* PbRuTeO6 (P312), +1% biaxial strain in the (0001) plane: SOGGA largest single-site spin moment (m_max) 1.389 Bohr magnetons, energy difference ΔE with respect to the unstrained lattice 2.148 meV per atom, mean in-plane stress (negative in compression) 2.603 GPa
* TiMn2O6 (P-31m, #162): PBEsol+U (remark: not the ground state) largest single-site spin moment (m_max) 2.993 Bohr magnetons
* hexagonal InFeO3 (P63/mmc, #194), at 3 GPa: r2SCAN+SOC (remark: not the ground state) largest single-site spin moment (m_max) 4.130 Bohr magnetons, largest absolute orbital contribution to an atom's magnetic moment 0.021 Bohr magnetons
* Mn2OSe (I-42d, #122): mTASK (remark: not the ground state) largest single-site spin moment (m_max) 4.613 Bohr magnetons
* CuGeF6 (P-1, #2): GGA-PBEsol largest single-site spin moment (m_max) 0.750 Bohr magnetons
* La5YMo2O12 (P1, #1): HSE (remark: not the ground state) largest single-site spin moment (m_max) 2.029 Bohr magnetons, mixing energy relative to Y3MoO6 and La3MoO6 in the R-3 structure 6.497 meV per atom
* Mn2Pb3Se2Te3 (R3m, #160): LDA (remark: not the ground state) largest single-site spin moment (m_max) 4.501 Bohr magnetons
* TiCu7 (Fm-3m, #225), lattice parameters set to TiIr7 values: HSE (remark: doubtful) largest single-site spin moment (m_max) 1.541 Bohr magnetons
* CdHg2MnS4 (Cm, #8): r²SCAN (remark: not the ground state) largest single-site spin moment (m_max) 4.372 Bohr magnetons
* Ba3VSe5 (I4/mcm, #140): HSE largest single-site spin moment (m_max) 1.105 Bohr magnetons
* CdI2-type VI2 (P-3m1), +3% uniaxial strain along [1-100], other dimensions held: DD-RSH-CAM largest single-site spin moment (m_max) 2.860 Bohr magnetons
* GdScO2 (R-3m, #166), at 4 GPa: r2SCAN50 largest single-site spin moment (m_max) 6.854 Bohr magnetons
* SrCoS2O8 (C2/m): PBEsol+SOC largest single-site spin moment (m_max) 2.628 Bohr magnetons, largest absolute orbital contribution to an atom's magnetic moment 0.135 Bohr magnetons
* GdVO4 (P4/nbm, #125), -3% [110] uniaxial strain, lateral dimensions fixed: PBEsol+U largest single-site spin moment (m_max) 6.846 Bohr magnetons
* Sr2CoZnO2Se2 (P3m1, #156), ε_[11-20] = -0.5%, uniaxial: v2-sregTM (remark: not the ground state) largest single-site spin moment (m_max) 2.439 Bohr magnetons
* NiAu2F8 (C2/m, #12): LDA+U+SOC largest single-site spin moment (m_max) 1.792 Bohr magnetons, largest absolute orbital contribution to an atom's magnetic moment 0.261 Bohr magnetons
* Cu2CrInO4 (C2/m, #12): AM05 (remark: not the ground state) largest single-site spin moment (m_max) 2.776 Bohr magnetons
* CuFeI4 (I-4, #82): rev-vdW-DF2 (remark: not the ground state) largest single-site spin moment (m_max) 3.444 Bohr magnetons
* CsVS2 (C2/c, #15), ε_[010] = -2%, uniaxial: HSE largest single-site spin moment (m_max) 0.015 Bohr magnetons
* A15 Fe (Pm-3n), -1.2% biaxial strain in the (001) plane: PBEsol+SOC (remark: doubtful: the result may owe much to the strain of another method's geometry) largest single-site spin moment (m_max) 2.283 Bohr magnetons [measured: unstrained Fe (γ, Fm-3m): ordered moment = 0.7 μB (for Fe, neutron diffraction)]
* V2SiO5 (I41/amd, #141): r²SCAN largest single-site spin moment (m_max) 1.675 Bohr magnetons
* MgMn5SSe5 (Cm, #8), lattice parameters set to Ca5MgSSe5 values: r²SCAN largest single-site spin moment (m_max) 4.622 Bohr magnetons
* BaNiZnF6 (P312, #149): r²SCAN largest single-site spin moment (m_max) 1.757 Bohr magnetons
* SrMn2Sb2 (P-3m1, #164): GGA-PBEsol (remark: not the ground state; doubtful) largest single-site spin moment (m_max) 3.273 Bohr magnetons
* Mg3Mn3Se4Te2 (P3m1, #156), lattice parameters set to Mg3Zn3Se4Te2 values: LDA largest single-site spin moment (m_max) 4.759 Bohr magnetons
* SrFeF6 (R-3, #148): PBEsol+SOC largest single-site spin moment (m_max) 1.737 Bohr magnetons, largest absolute orbital contribution to an atom's magnetic moment 0.208 Bohr magnetons
* MoTeS4 (P2/m), +2% biaxial strain in the (100) plane: HSE largest single-site spin moment (m_max) 1.901 Bohr magnetons
* Cs2KMoBr3F3 (Fmm2): PBEsol+SOC largest single-site spin moment (m_max) 2.446 Bohr magnetons, largest absolute orbital contribution to an atom's magnetic moment 0.071 Bohr magnetons
* LiLu2RuO6 (P21/c, #14), ε_[010] = -1.6%, uniaxial: HSE largest single-site spin moment (m_max) 1.840 Bohr magnetons, energy difference ΔE with respect to the unstrained lattice 1.519 meV per atom, uniaxial normal stress (compression negative) -2.775 GPa
* elpasolite Cs2KCuF6: PBEsol+SOC largest single-site spin moment (m_max) 1.069 Bohr magnetons, largest absolute orbital contribution to an atom's magnetic moment 0.096 Bohr magnetons
* Na2AuCoO4 (Pm, #6): r²SCAN largest single-site spin moment (m_max) 1.623 Bohr magnetons
* MnInGaTe4 (I-4, #82): LDA (remark: not the ground state) largest single-site spin moment (m_max) 3.959 Bohr magnetons